Calculations on orthorhombic Rb4Mn3F12 [Cmmm] with r2SCAN+U (remark: the magnetic order is undecided) yield a magnetization M of 0.00 μ_B/atom. With r2SCAN+rVV10, we obtain for monoclinic LiAgO2 [C2/m] a computed band-gap energy of 0.79 eV. Calculations on tetragonal CuF2 [P4_2/n] with DFT-PBEsol yield a frontier d-electron bandwidth W of 2.65 eV, a largest hopping integral in the frontier d bands of 0.307 eV, a dimension of the network formed by the dominant hoppings t_ij of 3 and an on-site energy spread within the frontier d manifold of 1.14 eV. Calculations on HSi2O3Br [R3] with rev-vdW-DF2 yield an average volume per atom of 18.9 Å³ per atom. Calculations on tetragonal DyPt2AlSi [P4/nmm] with DFT-PBE yield a formation energy from the elements of -1.12 eV/atom. With DFT-r2SCAN, we obtain for orthorhombic LaRu5As3 [Cmcm] an average volume per atom of 17.1 Å³ per atom. With r2SCAN+rVV10, we obtain for tetragonal BaBe4F10 [I-4] a magnetization M of 0.00 μ_B/atom. Calculations on rhombohedral GdTi3Ni3Sn4 [R3m] with DFT-r2SCAN yield a magnetization M of 0.66 μ_B/atom. With DFT-r2SCAN, we obtain for rhombohedral AgNbO3 [R3c] a magnetization M of 0.00 μ_B/atom. With r2SCAN+rVV10, we obtain for cubic KMnF3 a magnetization M of 0.00 μ_B/atom. Calculations on orthorhombic CaLaNiN2 [Cmcm] (nonmagnetic calculation) with DFT-r2SCAN yield a theoretical density of 5.14 g/cc, a cohesive energy of 4.99 eV/atom and a DOS at the Fermi level of 0.30 per eV per atom. Calculations on rhombohedral La8Mn3Fe4O24 [R-3] with r2SCAN+U yield an average volume per atom of 12.2 Å³ per atom.